tetragonal Mo1 Pt4 Rh4 (100) (I4/mmm) (t$_{film}$ = 16.3 Å) was studied in r2SCAN, where its density of states within about 0.2 eV of the Fermi level equals 1.129 states/eV per atom.

Within r2SCAN, orthorhombic ordered Si$_{0.5}$Sn$_{0.5}$ (100) (Pmna) (H-terminated 6.3 Å slab) is found to have an electron affinity of 3.55 eV.

Within r²SCAN+SOC, the point defect Ti$_{Al}^{0}$ in tetragonal Al1 Cu2 In1 Pt2 Ti2 (P-4m2) (32-atom simulation cell, with respect to the elemental phases) (remark: doubtful: it includes the strain energy of another functional's geometry) is found to have a formation energy of 0.96 eV.

tetragonal Cl5 Cs4 Tl1 (I4) was studied in MACE-MPA-0 (machine-learned potential), where its lowest optical phonon at the zone centre (negative if imaginary) equals 31.77 cm⁻¹.